Simulation summary

| crystal | symmetry | method | remark | mixing energy relative to Tl<sub>2</sub>VF<sub>6</sub> and Tl<sub>2</sub>VCl<sub>6</sub> in the Fm-3m structure [meV/atom] |
|---|---|---|---|---|
| orthorhombic Tl<sub>2</sub>VCl<sub>3</sub>F<sub>3</sub> | Fmm2 | optB86b-vdW+U | doubtful: it includes the strain energy of another functional's geometry | -82.83 |